1. C2GeSi in P-6m2, -1% uniaxial strain along [1-100]: DFT (LDA) mean electron effective mass 0.37 m_e